We ran r2SCAN+rVV10 on the reaction BH2* → BH* + H* (decomposition of an adsorbed fragment; the group's H moves to a surface Si atom that is three or more bonds from its site, and its B atom bonds to a surface Si atom that is two bonds from its site) at neighbouring atoms of two dimers in one row (Si-BH2 and Si-H) on Si(001) 2×1 surface without co-adsorbates (periodic surface cell, 2.36 nm²) (remark: a state with two lone dangling bonds may have a lower, spin-polarized form; the reference surface isn't in its lowest form; the surface rearranged as it relaxed) and found that its length of the new H-Si bond in the product is 1.49 Å and its length of the new B-Si bond in the product is 2.00 Å.